- La2NiGe3 in Fmmm: r²SCAN absorptive part of the interband relative permittivity at 3 eV 13, absorptive part of the interband relative permittivity at 5 eV 9.1
- Zr8Si in No. 139: r²SCAN absorptive part of the interband relative permittivity at 0.5 eV 131, absorptive part of the interband relative permittivity at 0.75 eV 75, absorptive part of the interband relative permittivity at 1 eV 52, absorptive part of the interband relative permittivity at 1.25 eV 37, absorptive part of the interband relative permittivity at 1.5 eV 30, absorptive part of the interband relative permittivity at 2 eV 19
- CsCdBi in P4/nmm: r2SCAN+rVV10 absorptive part of the interband relative permittivity at 3 eV 12, absorptive part of the interband relative permittivity at 5 eV 4.8
- AgTiS2 in No. 166: r²SCAN absorptive part of the interband relative permittivity at 0.5 eV 4.8, absorptive part of the interband relative permittivity at 0.75 eV 6.4, absorptive part of the interband relative permittivity at 1 eV 7.0, absorptive part of the interband relative permittivity at 1.25 eV 10, absorptive part of the interband relative permittivity at 1.5 eV 8.9, absorptive part of the interband relative permittivity at 2 eV 6.8
- YTaRh2 in P4/mmm: r²SCAN absorptive part of the interband relative permittivity at 3 eV 13, absorptive part of the interband relative permittivity at 5 eV 13
- BiZrS2 in No. 15: r²SCAN absorptive part of the interband relative permittivity at 3 eV 7.8, absorptive part of the interband relative permittivity at 5 eV 6.7
- Zr4N5 in C2/m: r²SCAN absorptive part of the interband relative permittivity at 0.5 eV 12, absorptive part of the interband relative permittivity at 0.75 eV 16, absorptive part of the interband relative permittivity at 1 eV 8.1, absorptive part of the interband relative permittivity at 1.25 eV 7.0, absorptive part of the interband relative permittivity at 1.5 eV 10, absorptive part of the interband relative permittivity at 2 eV 0.94
- Mn6NiRh in No. 123: r²SCAN absorptive part of the interband relative permittivity at 0.5 eV 24, absorptive part of the interband relative permittivity at 0.75 eV 20, absorptive part of the interband relative permittivity at 1 eV 22, absorptive part of the interband relative permittivity at 1.25 eV 30, absorptive part of the interband relative permittivity at 1.5 eV 35, absorptive part of the interband relative permittivity at 2 eV 34
- Ca2NiPt2 in No. 71: r²SCAN absorptive part of the interband relative permittivity at 3 eV 8.5, absorptive part of the interband relative permittivity at 5 eV 7.4
- KPd2P2 in No. 12: r²SCAN absorptive part of the interband relative permittivity at 3 eV 6.6, absorptive part of the interband relative permittivity at 5 eV 4.6
- SrNiCuSi in No. 187: r²SCAN absorptive part of the interband relative permittivity at 0.5 eV 37, absorptive part of the interband relative permittivity at 0.75 eV 26, absorptive part of the interband relative permittivity at 1 eV 14, absorptive part of the interband relative permittivity at 1.25 eV 10, absorptive part of the interband relative permittivity at 1.5 eV 12, absorptive part of the interband relative permittivity at 2 eV 8.1
- Rh2GaAl in P4/mmm: r²SCAN absorptive part of the interband relative permittivity at 0.5 eV 12, absorptive part of the interband relative permittivity at 0.75 eV 23, absorptive part of the interband relative permittivity at 1 eV 20, absorptive part of the interband relative permittivity at 1.25 eV 18, absorptive part of the interband relative permittivity at 1.5 eV 17, absorptive part of the interband relative permittivity at 2 eV 13
- Y2Au4Al in No. 166: r²SCAN absorptive part of the interband relative permittivity at 3 eV 9.5, absorptive part of the interband relative permittivity at 5 eV 7.9
- Ca2Ir4ZnGa3 in No. 115: r²SCAN absorptive part of the interband relative permittivity at 0.5 eV 63, absorptive part of the interband relative permittivity at 0.75 eV 49, absorptive part of the interband relative permittivity at 1 eV 37, absorptive part of the interband relative permittivity at 1.25 eV 26, absorptive part of the interband relative permittivity at 1.5 eV 27, absorptive part of the interband relative permittivity at 2 eV 21
- La7Zn3 in C2/m: r²SCAN absorptive part of the interband relative permittivity at 0.5 eV 88, absorptive part of the interband relative permittivity at 0.75 eV 70, absorptive part of the interband relative permittivity at 1 eV 55, absorptive part of the interband relative permittivity at 1.25 eV 42, absorptive part of the interband relative permittivity at 1.5 eV 36, absorptive part of the interband relative permittivity at 2 eV 25
- Y2NiIr2 in No. 71: r²SCAN absorptive part of the interband relative permittivity at 0.5 eV 64, absorptive part of the interband relative permittivity at 0.75 eV 46, absorptive part of the interband relative permittivity at 1 eV 32, absorptive part of the interband relative permittivity at 1.25 eV 31, absorptive part of the interband relative permittivity at 1.5 eV 26, absorptive part of the interband relative permittivity at 2 eV 20
- V5FeRu4 in No. 123: r²SCAN absorptive part of the interband relative permittivity at 0.5 eV 76, absorptive part of the interband relative permittivity at 0.75 eV 39, absorptive part of the interband relative permittivity at 1 eV 32, absorptive part of the interband relative permittivity at 1.25 eV 30, absorptive part of the interband relative permittivity at 1.5 eV 28, absorptive part of the interband relative permittivity at 2 eV 31
- SrBi2Cu2O4Te2 in No. 139: r2SCAN+rVV10 absorptive part of the interband relative permittivity at 0.5 eV 7.4, absorptive part of the interband relative permittivity at 0.75 eV 24, absorptive part of the interband relative permittivity at 1 eV 11, absorptive part of the interband relative permittivity at 1.25 eV 3.5, absorptive part of the interband relative permittivity at 1.5 eV 2.3, absorptive part of the interband relative permittivity at 2 eV 1.3
- Ti6MoRh5 in Cmmm: r²SCAN absorptive part of the interband relative permittivity at 3 eV 19, absorptive part of the interband relative permittivity at 5 eV 13
- Y4Ag3Au in No. 123: r²SCAN absorptive part of the interband relative permittivity at 0.5 eV 56, absorptive part of the interband relative permittivity at 0.75 eV 52, absorptive part of the interband relative permittivity at 1 eV 24, absorptive part of the interband relative permittivity at 1.25 eV 10, absorptive part of the interband relative permittivity at 1.5 eV 6.4, absorptive part of the interband relative permittivity at 2 eV 5.6
- Pt9GaSn2 in P4/mmm: r²SCAN absorptive part of the interband relative permittivity at 3 eV 18, absorptive part of the interband relative permittivity at 5 eV 8.6
- Mn2P in P4/nmm: r²SCAN absorptive part of the interband relative permittivity at 0.5 eV 22, absorptive part of the interband relative permittivity at 0.75 eV 22, absorptive part of the interband relative permittivity at 1 eV 22, absorptive part of the interband relative permittivity at 1.25 eV 29, absorptive part of the interband relative permittivity at 1.5 eV 23, absorptive part of the interband relative permittivity at 2 eV 24
- Ca6Tl5Sn in No. 65: r²SCAN absorptive part of the interband relative permittivity at 3 eV 7.6, absorptive part of the interband relative permittivity at 5 eV 5.6
- Zr2Ni2Sn in No. 65: r²SCAN absorptive part of the interband relative permittivity at 0.5 eV 44, absorptive part of the interband relative permittivity at 0.75 eV 37, absorptive part of the interband relative permittivity at 1 eV 32, absorptive part of the interband relative permittivity at 1.25 eV 20, absorptive part of the interband relative permittivity at 1.5 eV 16, absorptive part of the interband relative permittivity at 2 eV 21